Calculated properties

Formula & Space group & Functional & Real relative permittivity (n² − k²) at 633 nm & Im(ε) at 633 nm \\
\hline
trigonal BaTi8S16 & P-3m1, no. 164 & r2SCAN+rVV10 & 6.9 & 9.5 \\
tetragonal Sc2MgAu3 & P4/mmm, no. 123 & DFT-r2SCAN & -7.8 & 11 \\